HSE06 hybrid DFT run on BaCsH3 (No. 62) finished: computed band gap E_g = 3.22 eV
DD-r²SCANH with spin-orbit coupling run on In4Na2K3I9 (No. 139) finished: computed band gap E_g = 2.37 eV
HSE06 hybrid DFT run on zinc blende Ge0.5Si0.5 finished: computed band gap E_g = 1.08 eV [expt.: Ge0.5Si0.5 (alloy, amorphous): optical gap 1.43 eV (film, hydrogenated a-Si,Ge:H, about 50 at.% Ge, magnetron sputtered, Tauc plot)]
HSE06 hybrid DFT run on h-MgO (P63/mmc) finished: computed band gap E_g = 5.04 eV [expt.: MgO (Fm-3m): band gap 7.83 eV]